DFT results

* hydroxylated monoclinic ZrO$_{2}$(-111) surface (4.5 bridging OH/nm²), surface Zr atom (bonded to 6 O, and to Cl of the adsorbate; 1.6 Å below the adsorbate-free surface's top heavy atom; one of 2 alike) beside the adsorbed product of the step O-H* + SiCl4 → O-SiCl3* + HCl, surface concentration Γ = 0.75 nm⁻²: PBEsol ΔSCF on r2SCAN+rVV10 geometries (remark: its lab check passed, but had no case like this; its calibration, in a metal, may not carry over; the product may have lower forms; less sure for a transition metal in a compound) Zr 3d5/2 XPS peak position on a binding-energy scale zeroed at the adsorbate-free surface's vacuum level and calibrated with one measured line 185.78 eV